Computed values

InGa₂Al₃As₆ (Cm), (010) facet, 12.2 Å film
functional: HSE06@PBE
calculated smallest direct gap: 1.878 eV